otherwise H-terminated Si(111), band of the bend of SiH bonded to three Si (4 modes per cell) beside the reacting site before the step SiHCl3(g) → SiHCl2* + Cl* (at two neighbouring top atoms (bare Si and bare Si)), supercell cross-section 1.2 nm² by r²SCAN+rVV10 → mean harmonic wavenumber weighted by IR intensity 629 cm^-1, harmonic frequency ω of the deuterated analog (D for H) 469 cm^-1
α-cristobalite SiO2(101) with 4.9 single silanols per nm², band of the rock of CH2 bonded to C and N (mixed with the skeletal bend at CH2 bonded to two C; the 4th highest in wavenumber of 4 such; one mode per cell) at the reacting site after the step O-H* + SiMe3(NC4H8) → O-SiMe2(NC4H8)* + CH4, 1.6 nm² cell by rev-vdW-DF2 (remark: such values missed their lab check in r2SCAN+rVV10; the product may have lower forms) → harm. freq. 626 cm^-1
hydroxyl-covered (0001) face of alpha-Al₂O₃ with 15.3 bridged OH groups/nm², band of the antisymmetric Hf-O stretch of O bonded to two Al and Hf (mixed with the Al-O stretch of O bonded to two Al and Hf; one mode per cell) at the reacting site after the step O-H* + O-Hf(OH)3* → (O)2Hf(OH)2* + H2O (earlier: HfCl4 binds at O-H and loses Cl as HCl, then H2O replaces the grafted group's Cl with OH, releasing HCl (three times)), supercell cross-section 1.4 nm² by r²SCAN+rVV10 (remark: such values missed their lab check in r2SCAN+rVV10; the product may have lower forms; less sure, as it couples to atoms that were held) → harm. freq. 750 cm^-1, harmonic frequency ω of the deuterated analog (D for H) 749 cm^-1
pristine Ru(0001) slab, band of the antisymmetric C-H stretch of CH3 bonded to Al (2 modes per cell) at the reacting site after the step AlMe2(OiPr) → AlMe(OiPr)* + Me*, supercell cross-section 1.0 nm² by rev-vdW-DF2 (remark: such values missed their lab check in r2SCAN+rVV10; the product may have lower forms) → mean harmonic wavenumber weighted by IR intensity 3008 cm^-1